At the PET-OMAD-S+D3(BJ) (machine-learned potential) level, Cu2TlAlSeS3 [#1] shows a V/N of 20.0 A^3/atom.

At the r²SCAN level, Hf2PdAg3 [#99] shows a theoretical E_gap of 0.00 eV.

At the PET-OMAD-S (machine-learned potential) level, In2Ga2P3Sb [#35] shows a V/N of 24.7 A^3/atom.

According to r²SCAN, Ga2Al3PN4 [R3m] has a formation energy of -0.84 eV per atom.

According to LDA, Al4P3As [#38] has a formation energy of -0.60 eV per atom.

At the r²SCAN level, CaRuPb2O6 [#148] shows a lowest ω_opt(Γ) (< 0 if imaginary) of 68.43 1/cm.

According to BEEF-vdW, Rb2MoI4Br2 [I4/mmm] has a formation energy of -1.11 eV per atom.

According to PBEsol, KCuH2 [#12] (+3% uniaxial strain along [001], other dimensions held) (remark: without LO-TO splitting) has a maximum zone-center phonon frequency (no LO-TO splitting) of 1377 1/cm.

At the r2SCAN+rVV10 level, SnAs2Se4 [R-3m] shows a m_h* (harmonic average over directions) of 0.231 m_e.

At the vdW-DF2 level, La2RhZnC [P4/mmm] shows a lowest ω_opt(Γ) (< 0 if imaginary) of 15.97 1/cm.

At the HSEsol level, Rh3Pd3Zn3InGa2 [#35] shows a DOS near E_F (about ±0.4 eV) of 0.247 states/eV per atom and an enthalpy of mixing ΔH_mix from the P4mm end members RhPdZnGa and RhPdZnIn of 17.69 meV per atom.

According to PBEsol, Cu3TaSe3Te [#160] has a theoretical E_gap of 1.33 eV.